Computed values

With transition-state theory on optB88-vdW//r2SCAN+rVV10, we obtain for the reaction Mo(PhEt)(PhEt·H)* + H2 → MoH(PhEt)(PhEt·H)* + H* (with that H on an atom that held the fragment, and then MoC16H22 leaves to the gas) on a-SiO₂ (4.1 OH/nm²) bearing O-Mo(PhEt)(PhEt·H)* formed by O-H* + Mo(PhEt)2 → O-Mo(PhEt)(PhEt·H)* (1.45 nm² cell, gas at 10 Pa) (remark: not checked against measurements; one patch of a glass that a learned potential made; the precursor's own reaction is doubtful; the slab has a lower form) an activation energy from the local Arrhenius slope for gaseous product desorption at 250 °C of 1.55 eV and a log10 k_des (k_des in s⁻¹) for the gaseous product at 250 °C of 4.9.

With transition-state theory on optB88-vdW//r2SCAN+rVV10, we obtain for the reaction Cl* + Hf(NMe2)4 → NMe2* + HfCl(NMe2)3 (Hf(NMe2)4 = tetrakis(dimethylamido)hafnium) on chlorinated monoclinic HfO₂(1̄11) surface with 2.3 terminal and 6.9 bridging Cl atoms per nm² (1.31 nm² cell, gas at 10 Pa) (remark: not checked against measurements; includes the strain of a crowded layer) an activation energy from the local Arrhenius slope for gaseous product desorption at 250 °C of 0.68 eV and a log10 k_des (k_des in s⁻¹) for the gaseous product at 250 °C of 11.3.